## hydroxylated MgO(111), with 13.1 bridging OH per nm², Mg atom (in C5H5MgO3; bonded to C, and to 3 O of the surface) of the adsorbed product of the step O-Mg(C5H5)* + O3 → O-Mg(C5H5O3)* (earlier: MgCp2 binds at O-H and loses Cp as CpH), coverage 1.09 per nm²
HSE06 ΔSCF on r2SCAN+rVV10 geometries results
remark: its lab check passed, but had no case like this; its calibration, in a metal, may not carry over; the product may have lower forms
Mg 2p3/2 BE (vs. E_vac of the adsorbate-free surface, one-point calibration to experiment): 52.21 eV

## fluorinated monoclinic HfO2(-111), with 18.3 F per nm², Mg atom (bonded to 6 C, and to F of the surface) of intact adsorbed MgCp2, coverage 0.76 per nm²
PBEsol ΔSCF on r2SCAN+rVV10 geometries results
remark: its lab check passed, but had no case like this; the surface is metastable, as it has a lower form; partly dissociated, with a bond stretched by over 18%; its calibration, in a metal, may not carry over; a bond of the surface opens
Mg 2p3/2 BE (vs. E_vac of the adsorbate-free surface, one-point calibration to experiment): 57.48 eV